Calculated properties

HSE06@PBE gives CdHgZnS3 [Cm] a calculated smallest direct gap of 1.556 eV.